| Crystal | Case | Method | Remark | Most negative segregation energy among the sites, from the most stable site in bulk Ir (negative = attractive) [eV] |
|---|---|---|---|---|
| H-doped Σ5 (210)[001] symmetric tilt grain boundary in fcc Ir | 1.21 at/nm² of solute | RPBE | the same calculation in r2SCAN missed its lab check | -0.82 |